Computed values

[BEEF-vdW] rock-salt GaTe in Fm-3m: D(E) averaged from about 0.2 eV below to about 0.2 eV above EF = 0.465 states/eV per atom, ⟨vF⟩ = 9.924 10⁵ m/s
[MS2] Ag1 Al2 Ti1 in P4/mmm, No. 123: D(E) averaged from about 0.2 eV below to about 0.2 eV above EF = 0.498 states/eV per atom, ⟨vF⟩ = 4.184 10⁵ m/s
[HSE06] Ag3 Au1 Y2 in P4mm, No. 99: D(E) averaged from about 0.2 eV below to about 0.2 eV above EF = 0.318 states/eV per atom
[HISS] Al1 La1 Si2 in P-3m1, No. 164: D(E) averaged from about 0.2 eV below to about 0.2 eV above EF = 0.254 states/eV per atom
[rSCAN] C4 Nb3 Zr1 in Pm-3m, No. 221: D(E) averaged from about 0.2 eV below to about 0.2 eV above EF = 0.320 states/eV per atom
[r2SCAN+D3(BJ)-ATM] A15 V3Si in Pm-3n: D(E) averaged from about 0.2 eV below to about 0.2 eV above EF = 1.449 states/eV per atom
[WC] Al2 Pt4 Sc1 Ti1 in P4/mmm, No. 123: D(E) averaged from about 0.2 eV below to about 0.2 eV above EF = 0.564 states/eV per atom
[r2SCAN+rVV10] Cu1 O4 Sn3 in Amm2, No. 38: D(E) averaged from about 0.2 eV below to about 0.2 eV above EF = 0.234 states/eV per atom